First-principles data

Pd4Pt2Ge3 in Amm2 by DFT-PBE => volume 16 Å³ per atom
Pb5S4Se in C2/m by PET-OMat-S (machine-learned potential) => shear modulus (Hill average) 25.49 GPa, Young's modulus (Hill average) 65.20 GPa, Poisson's ratio (Hill average) 0.279, longitudinal speed of sound in a polycrystal 3.336 km/s, transverse speed of sound in a polycrystal 1.848 km/s, elastic Debye temperature 202.7 K